{"formula": "hydrogen interstitial (H_i) in low-density amorphous InGaZnO4, density 5.24 g/cc", "case": "EF at CBM, ½H2 as reference state, 168-atom structure no. 5", "xc": "HSE06 (relaxed in HSE06)", "remark": "a learned potential made the glass; the activation energy is too high, to judge by measurements", "E_form,min + E_mig (long-range), charge +1 [eV]": 0.43}
{"formula": "an O vacancy in amorphous In-Ga oxide (In:Ga = 1:2)", "case": "180-atom sample no. 3, Fermi level at the conduction band minimum, against ½O2", "xc": "HISS", "remark": "a learned potential made the glass; not checked against measurements; the highest saddle's energy is only estimated", "E_form,min + E_mig (long-range), charge +2 [eV]": 4.65}
{"formula": "interstitial H in amorphous Ga2O3", "case": "180-atom sample no. 7, Fermi level at the conduction band minimum, against ½H2", "xc": "HISS", "remark": "a learned potential made the glass; the activation energy is too high, to judge by measurements", "E_form,min + E_mig (long-range), charge +1 [eV]": 1.57}
{"formula": "an O vacancy in amorphous In-Ga-Zn oxide (In:Ga:Zn = 4:2:3)", "case": "168-atom sample no. 4, Fermi level at the conduction band minimum, against ½O2", "xc": "DD-PBE0", "remark": "a learned potential made the glass; not checked against measurements", "E_form,min + E_mig (long-range), charge +2 [eV]": 3.99}
{"formula": "interstitial H in amorphous In-Ga-Zn oxide (In:Ga:Zn = 3:2:1)", "case": "174-atom sample no. 7, Fermi level at the conduction band minimum, against ½H2", "xc": "HSE06 (relaxed in HSE06)", "remark": "a learned potential made the glass; the activation energy is too high, to judge by measurements", "E_form,min + E_mig (long-range), charge +1 [eV]": 0.20}
{"formula": "oxygen vacancy (V_O) in amorphous gallium zinc oxide with Ga:Zn = 5:1", "case": "mean over samples, EF = E_CBM, vs. ½O2", "xc": "HSE06 (relaxed in HSE06)", "remark": "a learned potential made the glass; not checked against measurements", "E_form,min + E_mig (long-range), charge +2 [eV]": 5.17}
{"formula": "H at an interstitial site in amorphous In-Ga-Zn oxide (In:Ga:Zn = 1:2:1 at. ratio)", "case": "EF at CBM, ½H2 as reference state, 171-atom structure no. 7", "xc": "DD-PBE0", "remark": "a learned potential made the glass; the activation energy is too high, to judge by measurements", "E_form,min + E_mig (long-range), charge +1 [eV]": 1.05}
{"formula": "hydrogen interstitial (H_i) in amorphous In-Zn oxide with In:Zn = 2:1", "case": "EF at CBM, ½H2 as reference state, 168-atom structure no. 5", "xc": "DD-PBE0", "remark": "a learned potential made the glass; the activation energy is too high, to judge by measurements", "E_form,min + E_mig (long-range), charge +1 [eV]": 0.10}